{"compound": "CsRbMg3SiAs4", "space_group": "P2", "system": "+4.5% shear strain between [010] and [100]", "method": "r2SCAN", "remark": "without LO-TO splitting", "highest phonon wavenumber at q = 0 (without LO–TO splitting) [cm-1]": 379}
{"compound": "Zn4AuCu", "space_group": "P4/mmm", "method": "PBEsol", "density of states within about 0.2 eV of the Fermi energy [states/eV per atom]": 0.240, "Drude ħω_p (rms average over x, y and z) [eV]": 7.972, "basal-plane Drude plasma energy ħω_p [eV]": 8.591, "unscreened plasma frequency along c [eV]": 6.562, "bulk resistivity × MFP, directional mean [10⁻¹⁶ Ω m²]": 9.988, "in-plane ρ0 × λ (⊥ c) [10⁻¹⁶ Ω m²]": 8.678}
{"compound": "Hf4CuGaC2", "space_group": "P-6m2", "method": "SevenNet-0 (machine-learned potential)", "remark": "without LO-TO splitting", "highest phonon wavenumber at q = 0 (without LO–TO splitting) [cm-1]": 514}
{"compound": "AgHf2Ti", "space_group": "P4/mmm", "method": "MACE-MPA-0 (machine-learned potential)", "elastic stiffness c44 [GPa]": 60.91, "Poisson's ratio νH in the Hill approximation": 0.339, "longitudinal wave velocity of the polycrystalline aggregate [km/s]": 3.979, "shear sound speed (polycrystalline) [km/s]": 1.963, "Debye temperature from elastic constants [K]": 242.5}
{"compound": "ScAg5", "space_group": "P4/mmm", "method": "HSE06", "density of states within about 0.2 eV of the Fermi energy [states/eV per atom]": 0.358}
{"compound": "Sc2HfPt3", "space_group": "Immm", "method": "HSE06", "density of states within about 0.2 eV of the Fermi energy [states/eV per atom]": 0.390}
{"compound": "Nb4ZnSiC2", "space_group": "P-6m2", "system": "lattice parameters set to Nb4ZnAlC2 values", "method": "rev-vdW-DF2", "density of states within about 0.2 eV of the Fermi energy [states/eV per atom]": 0.514}
{"compound": "GaAl4N2Sb3", "space_group": "I-4m2", "method": "AM05", "density of states within about 0.2 eV of the Fermi energy [states/eV per atom]": 0.416}
{"compound": "PbSi3C3Sn", "space_group": "Pm", "system": "(001)-plane biaxial strain: -2%", "method": "r²SCAN+rVV10", "mean atomic volume [Å3/atom]": 15.4}
{"compound": "LaIBr2", "space_group": "Cmc21", "method": "r²SCAN+D3(BJ)", "formation energy from the elements [eV atom⁻¹]": -2.35}
{"compound": "Pd", "system": "(111)-plane biaxial strain: -0.75%", "method": "r2SCAN", "in-plane ρ0 × λ (⊥ c) [10⁻¹⁶ Ω m²]": 4.178, "out-of-plane (c-axis) ρλ product [10⁻¹⁶ Ω m²]": 4.882, "strain energy per atom [meV per atom]": 1.272, "avg. in-plane stress (+ = tension) [GPa]": -2.045}
{"compound": "SrZnOTe", "space_group": "P63mc", "method": "r²SCAN+D3(BJ)-ATM", "mean atomic volume [Å3/atom]": 23.1}
{"compound": "CdHgZn2Te4", "space_group": "I-4", "method": "PBEsol", "hole conductivity effective mass (directional harmonic mean) [m_e]": 0.107, "G_VRH [GPa]": 18.58, "VRH Young's modulus [GPa]": 49.09, "elastic stiffness c11 [GPa]": 61.64, "elastic stiffness c12 [GPa]": 38.34}
{"compound": "RbK2AgO2", "space_group": "I4/mmm", "method": "v2-sregTM", "electron effective mass [m_e]": 0.88}
{"compound": "RhPt2", "space_group": "P-3m1", "method": "PBEsol", "K0 [GPa]": 292}
{"compound": "Sc3In3GaN7", "space_group": "R3m", "system": "(0001)-plane biaxial strain: -1%", "method": "HSE03", "calculated electronic band gap [eV]": 1.45}
{"compound": "ZrAlC2", "space_group": "P4/mmm", "method": "r2SCAN", "elastic stiffness c13 [GPa]": 121.6, "elastic stiffness c33 [GPa]": 316.4, "elastic stiffness c44 [GPa]": 98.26, "Poisson's ratio νH in the Hill approximation": 0.267, "longitudinal wave velocity of the polycrystalline aggregate [km/s]": 8.231, "shear sound speed (polycrystalline) [km/s]": 4.638}
{"compound": "ScMnRhPt", "space_group": "F-43m", "method": "r2SCAN", "lowest ω_opt(Γ) (< 0 if imaginary) [cm-1]": 136.4}
{"compound": "HgIn2Te2Se2", "space_group": "P2", "method": "PBEsol", "electron effective mass [m_e]": 0.07}
{"compound": "Ba4SbI5", "space_group": "C2/m", "method": "PBEsol", "formation energy from the elements [eV atom⁻¹]": -1.79}
{"compound": "CaClI", "space_group": "C2/m", "system": "-3% uniaxial strain along [001]", "method": "rVV10", "strain energy per atom [meV per atom]": 2.993, "uniaxial stress (+ tensile, − compressive) [GPa]": -0.932}
{"compound": "In2Sn2BiSb", "space_group": "P-4m2", "method": "LDA", "mean atomic volume [Å3/atom]": 31.2}
{"compound": "CoNbO3", "space_group": "R-3", "method": "PBEsol", "largest local magnetic moment (spin contribution) [μ_B]": 1.844}
{"compound": "Mg3Ga", "space_group": "Pm-3m", "method": "PET-OMAD-S (machine-learned potential)", "remark": "without LO-TO splitting", "highest phonon wavenumber at q = 0 (without LO–TO splitting) [cm-1]": 267}